At the r²SCAN+rVV10 level, bis(ethylbenzene)molybdenum adsorbed on amorphous HfO₂ surface bearing 6.7 OH groups per nm² (1.19 nm² periodic slab model) (remark: crowded by its periodic images; one patch of a glass that a learned potential made) shows a d(H_ads–Hf_surf), shortest of 2.88 Å and a net Bader charge on the adsorbed molecule of 0.03 e.